Computed values

Calculations on Cs2AgCl7 (I4/mmm) with PET-OMat-S (machine-learned potential) yield a cell volume per atom of 33 A^3/atom.
Calculations on CuGaBr4 (C2) with DFT-r2SCAN yield a cell volume per atom of 30 A^3/atom.